Within DD-r2SCAN, Ga on Zr's site next to Nb on Zr's site in monoclinic ZrO2 (P21/c) (in its lowest form at each charge) (remark: the supercell may bias an open shell's anisotropy; not checked against measurements) is found to have a slope of the formation energy with tensile biaxial strain in the (001) plane (charge -1, Fermi level at the valence band top) of 156 meV/% and a slope of the formation energy with tensile strain under uniaxial stress along [100] (charge -1, Fermi level at the valence band top) of -12 meV/%.

A tin–oxygen defect pair (Sn_Si–Oᵢ) in alpha-quartz SiO₂ (P3₂21, #154) (lowest-energy configuration for each charge state) was studied in HSE06 hybrid DFT (remark: the supercell may bias an open shell's anisotropy; not checked against measurements), where its slope of the formation energy with tensile biaxial strain in the (001) plane (charge +1, Fermi level at the valence band top) equals -84 meV/%, its slope of the formation energy with tensile strain under uniaxial stress along [100] (charge +1, Fermi level at the valence band top, minimum over orientations) equals -83 meV/% and its slope of the formation energy with tensile strain under uniaxial stress along [100] (charge +1, Fermi level at the valence band top, maximum over orientations) equals 35 meV/%.

A lanthanum–vacancy defect pair (La_Hf–V_O) in baddeleyite-type HfO₂ (lowest-energy configuration for each charge state) was studied in r2SCAN meta-GGA (remark: the supercell may bias an open shell's anisotropy; not checked against measurements), where its slope of the formation energy with tensile biaxial strain in the (001) plane (charge 0) equals -151 meV/% and its slope of the formation energy with tensile strain under uniaxial stress along [100] (charge 0) equals -42 meV/%.

Within HSE06 hybrid DFT, an iron–lithium defect pair (Fe_Ga–Liᵢ) in beta-Ga₂O₃ (lowest-energy configuration for each charge state) (remark: the supercell may bias an open shell's anisotropy; not checked against measurements) is found to have a slope of the formation energy with tensile biaxial strain in the (001) plane (charge 0) of -210 meV/% and a slope of the formation energy with tensile strain under uniaxial stress along [100] (charge 0) of -103 meV/%.

Within r2SCAN meta-GGA, Y on Al's site next to Zr on Al's site in alpha-Al2O3 (R-3c) (in its lowest form at each charge) (remark: the supercell may bias an open shell's anisotropy; not checked against measurements) is found to have a slope of the formation energy with tensile biaxial strain in the (001) plane (charge -1, Fermi level at the valence band top) of -833 meV/%, a slope of the formation energy with tensile strain under uniaxial stress along [100] (charge -1, Fermi level at the valence band top, minimum over orientations) of -336 meV/% and a slope of the formation energy with tensile strain under uniaxial stress along [100] (charge -1, Fermi level at the valence band top, maximum over orientations) of -271 meV/%.

A chlorine–nitrogen defect pair (Cl_O–N_O) in Cu₂O (Pn3̄m, #224) (lowest-energy configuration for each charge state) was studied in DD-r2SCAN (remark: the supercell may bias an open shell's anisotropy; not checked against measurements), where its slope of the formation energy with tensile biaxial strain in the (001) plane (charge +1, Fermi level at the valence band top, minimum over orientations) equals -41 meV/%, its slope of the formation energy with tensile biaxial strain in the (001) plane (charge +1, Fermi level at the valence band top, maximum over orientations) equals 4 meV/%, its slope of the formation energy with tensile strain under uniaxial stress along [110] (charge +1, Fermi level at the valence band top, minimum over orientations) equals -23 meV/% and its slope of the formation energy with tensile strain under uniaxial stress along [110] (charge +1, Fermi level at the valence band top, maximum over orientations) equals 2 meV/%.

Within DD-r2SCAN, a titanium–hydrogen defect pair (Ti_Si–Hᵢ) in beta-Si₃N₄ (lowest-energy configuration for each charge state) (remark: the supercell may bias an open shell's anisotropy; not checked against measurements) is found to have a slope of the formation energy with tensile biaxial strain in the (001) plane (charge 0) of -213 meV/%, a slope of the formation energy with tensile strain under uniaxial stress along [100] (charge 0, minimum over orientations) of -136 meV/% and a slope of the formation energy with tensile strain under uniaxial stress along [100] (charge 0, maximum over orientations) of 14 meV/%.

An aluminum–vacancy defect pair (Al_Ge–V_O) in α-quartz GeO₂ (lowest-energy configuration for each charge state) was studied in r2SCAN meta-GGA (remark: the supercell may bias an open shell's anisotropy; not checked against measurements), where its slope of the formation energy with tensile biaxial strain in the (001) plane (charge 0) equals -17 meV/%, its slope of the formation energy with tensile strain under uniaxial stress along [100] (charge 0, minimum over orientations) equals -38 meV/% and its slope of the formation energy with tensile strain under uniaxial stress along [100] (charge 0, maximum over orientations) equals 24 meV/%.

Within HSE06 hybrid DFT, Al on Zr's site next to Ta on Hf's site in HfZrO4 (Pc) (an ordered alloy, in its lowest form at each charge) (remark: the supercell may bias an open shell's anisotropy; not checked against measurements) is found to have a slope of the formation energy with tensile biaxial strain in the (001) plane (charge -1, Fermi level at the valence band top) of 129 meV/% and a slope of the formation energy with tensile strain under uniaxial stress along [100] (charge -1, Fermi level at the valence band top) of 46 meV/%.

Within DD-r2SCAN, Na on Ca's site next to Na on Ca's site in CaF2 (Fm-3m) (in its lowest form at each charge) (remark: the supercell may bias an open shell's anisotropy; not checked against measurements) is found to have a slope of the formation energy with tensile biaxial strain in the (001) plane (charge -1, Fermi level at the valence band top, minimum over orientations) of -80 meV/%, a slope of the formation energy with tensile biaxial strain in the (001) plane (charge -1, Fermi level at the valence band top, maximum over orientations) of 1 meV/%, a slope of the formation energy with tensile strain under uniaxial stress along [110] (charge -1, Fermi level at the valence band top, minimum over orientations) of -23 meV/% and a slope of the formation energy with tensile strain under uniaxial stress along [110] (charge -1, Fermi level at the valence band top, maximum over orientations) of 0 meV/%.

A germanium–oxygen defect pair (Ge_La–Oᵢ) in hexagonal La₂O₃ (lowest-energy configuration for each charge state) was studied in HSE06 hybrid DFT (remark: the supercell may bias an open shell's anisotropy; not checked against measurements), where its slope of the formation energy with tensile biaxial strain in the (001) plane (charge +2, Fermi level at the valence band top) equals 148 meV/%, its slope of the formation energy with tensile strain under uniaxial stress along [100] (charge +2, Fermi level at the valence band top, minimum over orientations) equals -42 meV/% and its slope of the formation energy with tensile strain under uniaxial stress along [100] (charge +2, Fermi level at the valence band top, maximum over orientations) equals 67 meV/%.

Ga on Mg's site next to Ti on Mg's site in MgO (Fm-3m) (in its lowest form at each charge) was studied in DD-r2SCAN (remark: the supercell may bias an open shell's anisotropy; not checked against measurements), where its slope of the formation energy with tensile biaxial strain in the (001) plane (charge -1, Fermi level at the valence band top, minimum over orientations) equals -264 meV/%, its slope of the formation energy with tensile biaxial strain in the (001) plane (charge -1, Fermi level at the valence band top, maximum over orientations) equals -238 meV/%, its slope of the formation energy with tensile strain under uniaxial stress along [110] (charge -1, Fermi level at the valence band top, minimum over orientations) equals -167 meV/% and its slope of the formation energy with tensile strain under uniaxial stress along [110] (charge -1, Fermi level at the valence band top, maximum over orientations) equals -57 meV/%.

An yttrium–yttrium defect pair (Y_Zr–Y_Zr) in zircon (ZrSiO₄) (lowest-energy configuration for each charge state) was studied in HSE06 hybrid DFT (remark: the supercell may bias an open shell's anisotropy; not checked against measurements), where its slope of the formation energy with tensile biaxial strain in the (001) plane (charge -1, Fermi level at the valence band top) equals -326 meV/%, its slope of the formation energy with tensile strain under uniaxial stress along [100] (charge -1, Fermi level at the valence band top, minimum over orientations) equals -173 meV/% and its slope of the formation energy with tensile strain under uniaxial stress along [100] (charge -1, Fermi level at the valence band top, maximum over orientations) equals -139 meV/%.

An aluminum–boron defect pair (Al_Si–B_Si) in sinoite (Si₂N₂O) (lowest-energy configuration for each charge state) was studied in HSE06 hybrid DFT (remark: the supercell may bias an open shell's anisotropy; not checked against measurements), where its slope of the formation energy with tensile biaxial strain in the (001) plane (charge +1, Fermi level at the valence band top) equals 119 meV/% and its slope of the formation energy with tensile strain under uniaxial stress along [100] (charge +1, Fermi level at the valence band top) equals 47 meV/%.

Yttrium-site cobalt (Co_Y) in cubic Y₂O₃ (lowest-energy configuration for each charge state) was studied in DD-r2SCAN (remark: the supercell may bias an open shell's anisotropy; not checked against measurements), where its slope of the formation energy with tensile biaxial strain in the (001) plane (charge 0, minimum over orientations) equals 113 meV/%, its slope of the formation energy with tensile biaxial strain in the (001) plane (charge 0, maximum over orientations) equals 145 meV/%, its slope of the formation energy with tensile strain under uniaxial stress along [110] (charge 0, minimum over orientations) equals 28 meV/% and its slope of the formation energy with tensile strain under uniaxial stress along [110] (charge 0, maximum over orientations) equals 78 meV/%.

A boron–titanium defect pair (B_Si–Ti_Hf) in zircon-type HfSiO₄ (lowest-energy configuration for each charge state) was studied in HSE06 hybrid DFT (remark: the pair may not be bound; the supercell may bias an open shell's anisotropy; not checked against measurements), where its slope of the formation energy with tensile biaxial strain in the (001) plane (charge -3, Fermi level at the valence band top) equals -36 meV/%, its slope of the formation energy with tensile strain under uniaxial stress along [100] (charge -3, Fermi level at the valence band top, minimum over orientations) equals -38 meV/% and its slope of the formation energy with tensile strain under uniaxial stress along [100] (charge -3, Fermi level at the valence band top, maximum over orientations) equals 4 meV/%.